When Nb3VRu (C2/m) is calculated with r2SCAN, the interband ε2 (3 eV) is 22 and the interband ε2 (5 eV) is 15.
When C$_{16}$H$_{15}$ClN$_4$O$_2$ (P-1) is calculated with HSE06, the calculated least direct gap is 2.75 eV and the calculated band gap with spin-orbit coupling is 2.75 eV.
When Rh$_4$Ir$_3$Cu (C2/m) is calculated with r2SCAN, the mean Bader charge (Rh) is 0.03 e, the mean Bader charge (Ir) is -0.13 e and the mean Bader charge (Cu) is 0.27 e.
We ran r2SCAN on Ca$_2$Pt$_9$Al$_{16}$ (Immm) and found that its reflectance (450 nm) is 43 %, its reflectance (550 nm) is 51 %, its reflectance (633 nm) is 62 % and its reflectance (650 nm) is 64 %.
We ran r2SCAN on CoPt$_3$ (Pmm2) and found that its site moments (Co) is 2.31 μB. Experimentally, CoPt3 (L1_2 ordered, Pm-3m) has an ordered moment of 1.64 μB (for Co, bulk, chemically ordered, polarized neutron scattering).
When Na$_4$ZnPd$_3$O$_8$ (C2/m) is calculated with r2SCAN, the energy of formation is -1.18 eV/atom.
We ran r2SCAN on ZnSn$_2$O$_5$ (Cmcm) and found that its hole mass (along c) is 0.48 m_e, its hole mass (along b) is 6.4 m_e and its hole mass (along a) is 36 m_e.
When FePt2Zn (I4/mmm) is calculated with r2SCAN, the volume is 14.1 Å³/atom.